[DFT-r2SCAN] BaPd₄B (Pnma, #62), (001) surface plane, d_slab = 6.0 Å: DOS near EF (about ±0.2 eV) = 0.321 states/eV per atom
[vdW-DF3-opt1] AgIn3Sb2Te2 (P-4m2), neutral In-on-Te antisite, 32-atom cell, from the pure elements (remark: doubtful: it includes the strain energy of another functional's geometry): defect formation enthalpy ΔHf = 1.55 eV
[DFT (LDA)] Sc₇BiO₄S₈ (I4mm, #107) (remark: doubtful: it includes the strain energy of another functional's geometry): enthalpy of formation = -2.45 eV per atom
[DFT-PBEsol] Nb₃Si₂ (P4/mbm, #127), Ca at the Nb position (6-fold site), 1/18 substitution: substitutional energy = 1.54 eV